formula & symmetry & theory & density [g/cm³] & energy above competing phases [meV/atom] & cohesive energy [eV/atom] \\
\hline
tetragonal LuHO & P4/nmm & r²SCAN+rVV10 & 8.81 & 78 & 5.69 \\